D022 vanadium trialuminide, +6.75% shear deformation between [100] and [001]
functional: r2SCAN
DOS within ~0.2 eV of EF: 0.216 states/eV per atom
mean Fermi velocity ⟨vF⟩: 2.045 10⁵ m/s
energy difference ΔE with respect to the unstrained lattice: 23.89 meV per atom
shearing stress: 7.872 GPa

tetragonal MgPt₅ in P4/mmm
functional: PBEsol
DOS within ~0.2 eV of EF: 1.226 states/eV per atom
polycrystalline shear modulus in the Voigt-Reuss-Hill approximation: 73.82 GPa
Young's modulus (Voigt–Reuss–Hill average): 199.7 GPa
C11: 376.1 GPa
C12: 121.0 GPa
C13: 184.0 GPa

trigonal ScCsS₂ in P3̄m1
functional: LDA
C33: 141.9 GPa
C44: 29.13 GPa
Poisson's ratio (Voigt–Reuss–Hill average): 0.273
longitudinal sound speed in the polycrystalline material: 4.945 km s⁻¹
polycrystalline transverse sound velocity: 2.766 km s⁻¹
Debye temperature derived from elastic moduli: 317.5 K

Ba3Lu2S6 in I4/mmm
functional: PBEsol
Debye temperature derived from elastic moduli: 223.1 K

monoclinic CuCrTe₄ in P2/m, biaxially strained by -1.5% in the (100) plane
functional: PBEsol
DOS within ~0.2 eV of EF: 0.445 states/eV per atom
spin polarization near EF: -20.09 %
largest atomic spin magnetic moment: 2.607 μB
energy difference ΔE with respect to the unstrained lattice: 3.018 meV per atom
⟨σ∥⟩ (tension positive): -1.233 GPa

tetragonal LaSr in P4/nmm
functional: revTPSS
ΔHf: 0.08 eV atom⁻¹

W2TiSiC4 in P3m1
functional: PBEsol
wavenumber of the lowest-lying optical phonon at the Brillouin zone centre (negative if imaginary): 62.63 cm^-1

monoclinic N₄S₅ in P2₁
functional: r2SCAN+D3(BJ)
directionally averaged hole effective mass (harmonic mean): 2.151 m_0